Computed values

Compound	Case	Theory	Remark	d(Al_ads–Ni_surf), shortest [Å]	Shortest Al-Al bond length at the adsorbate/surface interface [Å]	d(H_ads–Ni_surf), shortest [Å]	Maximum Al-C bond length within the adsorbate [Å]	Al–H bond distance in the adsorbate [Å]
AlH(CH3)2 adsorbed on Al/Ni-terminated NiAl(110) precovered with 3.7 (Cp) per nm²	1.64 nm² cell	rev-vdW-DF2	the layer rearranges into a higher form than its reference, and a lower one may exist	2.51	2.85	1.54	2.01	1.89